{"formula": "hexagonal silicon carbide", "sg": "P63mc, No. 186", "case": "substitutional Ge on the Si site at the (4,4) quadruple Shockley stacking fault on the (0001) plane, 4H polytype, Zhdanov symbol read towards the Si-terminated face, charge state q = 0", "xc": "r2SCAN (VASP)", "remark": "not checked against measurements", "segregation energy (on the site nearest the fault plane, negative if bound, from the bulk's hexagonal site) [eV]": -0.001}
{"formula": "cubic copper", "sg": "Fm-3m, No. 225", "case": "osmium replacing copper at the intrinsic stacking fault on the (111) plane", "xc": "DFT-r2SCAN", "remark": "not checked against measurements", "segregation energy (on the site nearest the fault plane, negative if bound) [eV]": 0.044, "segregation energy (on the lowest site near the fault, negative if bound) [eV]": -0.018}
{"formula": "hexagonal gallium nitride", "sg": "P63mc, No. 186", "case": "substitutional Si solute on the N site at the (0001) growth fault (I1), charge state -1", "xc": "DFT-r2SCAN", "remark": "not checked against measurements", "segregation energy (on the site nearest the fault plane, negative if bound, from the side of the polar fault on which the guest's energy is lower) [eV]": -0.068}
{"formula": "cubic gallium antimonide", "sg": "F-43m, No. 216", "case": "titanium replacing gallium at the intrinsic stacking fault on the (111) plane, charge state +1", "xc": "PBEsol on r2SCAN geometries", "remark": "not checked against measurements", "segregation energy (on the site nearest the fault plane, negative if bound, from the side of the polar fault on which the guest's energy is lower) [eV]": -0.131}
{"formula": "hexagonal indium nitride", "sg": "P63mc, No. 186", "case": "substitutional Bi solute on the N site at the (0001) growth fault (I1), charge state 0", "xc": "HSE06 on r2SCAN geometries", "remark": "not checked against measurements", "segregation energy (on the site nearest the fault plane, negative if bound) [eV]": -0.129}
{"formula": "hexagonal titanium", "sg": "P63/mmc, No. 194", "case": "Zr substituting for Ti at the I2 intrinsic stacking fault on (0001)", "xc": "DFT-r2SCAN", "remark": "not checked against measurements", "segregation energy (on the site nearest the fault plane, negative if bound) [eV]": -0.104}
{"formula": "Ru", "sg": "P63/mmc", "case": "interstitial O at the I1 stacking fault on (0001)", "xc": "DFT-r2SCAN", "remark": "not checked against measurements", "segregation energy (on the lowest site in the fault, negative if bound) [eV]": -0.837}
{"formula": "single Cl-for-Si substitution 3.0 Å under the mixed Co–Si termination of CoSi(100)", "xc": "rev-vdW-DF2", "remark": "this method missed its lab check on pure metals; reference state: run without spin, though it may be magnetic", "segregation energy (from the like site 4.4 Å deep, negative if this site is favored) [eV]": -0.35}
{"formula": "cubic platinum", "sg": "Fm-3m, No. 225", "case": "aluminum replacing platinum at the intrinsic stacking fault on the (111) plane", "xc": "RPBE on r2SCAN geometries", "remark": "not checked against measurements", "segregation energy (on the site nearest the fault plane, negative if bound) [eV]": 0.008, "segregation energy (on the lowest site near the fault, negative if bound) [eV]": -0.033}
{"formula": "cubic indium phosphide", "sg": "F-43m, No. 216", "case": "tellurium replacing phosphorus at the intrinsic stacking fault on the (111) plane, charge state +1", "xc": "PBEsol on rescaled r2SCAN geometries (VASP)", "remark": "not checked against measurements; uncertain by about 0.005 eV from the potential step across the fault", "segregation energy (on the site nearest the fault plane, negative if bound, from the side of the polar fault on which the guest's energy is lower) [eV]": 0.005, "segregation energy (on the lowest site near the fault, negative if bound, from the side of the polar fault on which the guest's energy is lower) [eV]": -0.007}
{"formula": "cubic zinc telluride", "sg": "F-43m, No. 216", "case": "nitrogen replacing tellurium at the intrinsic stacking fault on the (111) plane, charge state -1", "xc": "DFT-r2SCAN", "remark": "not checked against measurements", "segregation energy (on the site nearest the fault plane, negative if bound, from the side of the polar fault on which the guest's energy is lower) [eV]": 0.066, "segregation energy (on the lowest site near the fault, negative if bound, from the side of the polar fault on which the guest's energy is lower) [eV]": 0.034}
{"formula": "cubic rhodium metal", "sg": "Fm-3m, No. 225", "case": "In_Rh at the unstable stacking fault along the 1/6[11-2] slip path on (111)", "xc": "DFT-r2SCAN", "remark": "not checked against measurements", "segregation energy (on the site nearest the fault plane, negative if bound) [eV]": -0.181, "change in the fault energy per 1% of sites (estimated for a dilute random solution) [mJ/m²]": -9.6}
{"formula": "cubic tungsten", "sg": "Im-3m, No. 229", "case": "V_W at the maximum of the generalized stacking fault energy curve for 1/2[11-1] slip on (112)", "xc": "RPBE on r2SCAN geometries", "remark": "not checked against measurements; may be too low, as whole planes slid", "segregation energy (on the site nearest the fault plane, negative if bound) [eV]": -1.847}
{"formula": "cubic gold", "sg": "Fm-3m, No. 225", "case": "V substituting for Au at the (111) coherent twin boundary", "xc": "RPBE on r2SCAN geometries", "remark": "not checked against measurements", "segregation energy (on the site nearest the fault plane, negative if bound) [eV]": 0.043, "segregation energy (on the lowest site near the fault, negative if bound) [eV]": 0.018}
{"formula": "cubic silver", "sg": "Fm-3m, No. 225", "case": "As_Ag at the unstable stacking fault along the 1/6[11-2] slip path on (111)", "xc": "PBEsol on r2SCAN geometries", "remark": "not checked against measurements", "segregation energy (on the site nearest the fault plane, negative if bound) [eV]": -0.075}
{"formula": "hexagonal zinc oxide", "sg": "P63mc, No. 186", "case": "Al_Zn at the (10-10) IDB* inversion domain boundary, charge state +1", "xc": "DFT-r2SCAN", "remark": "not checked against measurements", "segregation energy (on the site nearest the fault plane, negative if bound) [eV]": 0.036, "segregation energy (on the lowest site near the fault, negative if bound) [eV]": -0.116}